Simulation summary

formula, symmetry, case, functional, remark, density of states N(E) averaged over approximately EF ± 0.2 eV [states/eV per atom]
Hf2ZrIn3, Cmmm, "(010) surface, 19.7 Å film", r2SCAN, doubtful, 0.613
RuSn4, Ccce, "(110) surface plane, 10.9 Å thin film", r2SCAN, "doubtful: the cells may differ in a second way, such as a distortion that only some of them made, so their differences needn't come from the stated change", 0.492
AuBi2Sb, R-3m, "(10-10) surface plane, 11.2 Å thin film", LDA, -, 0.499
HfCuZn, P-6m2, "(11-20) surface plane, 12.8 Å thin film", r2SCAN, -, 0.795